First-principles data

* L10 PdCo, biaxial ε$_{∥}$ = +1%, (001) plane: MEAM (force field) energy relative to the unstrained cell 4.634 meV/atom, mean in-plane stress, positive in tension 5.679 GPa
* TiO2 (P3121), +1% biaxial strain in the (0001) plane: DFT (PBEsol) energy relative to the unstrained cell 0.693 meV/atom, mean in-plane stress, positive in tension 0.678 GPa